Computed values

Q: What does DFT-HSE06 give for Sc on the Hf site in baddeleyite-type HfO₂ (charge 0, spin 1/2, about C1 symmetry, nucleus: Hf with 7 O at 2.04 to 2.23 Å, 2.23 Å from the atom with the most spin) (remark: a lower, rearranged state exists; the isotropic part lacks core polarization)?
A: The isotropic ¹⁷⁷Hf hyperfine coupling a is -14.5 MHz and the axial ¹⁷⁷Hf hyperfine coupling b (A∥ = a + 2b) is -0.68 MHz.